1. Mo(110)/w-Al0.67Sc0.33N(0001)/Mo(110) capacitor in short circuit, 8 cation planes thick, ordered alloy with zigzag chains of the rarer cation, bcc Mo strained to fit the film, abrupt single-domain model, with 1/3 N removed and 1/3 O added for each outermost cation at its top interface, polarized away from the top interface: r2SCAN+rVV10 (remark: not checked against measurements; includes any change in the interface's reconstruction) energy of replacing N at the stoichiometric interface, relative to N2 and O2 at 0 K, uncorrected -2.63 eV per N replaced